Computed values

Crystal; Space group; System; Functional; Theoretical Eg [eV]
monoclinic Co3Ni3Cu; Cm; on the lattice of Co3Pt3Cu; HISS; 0.00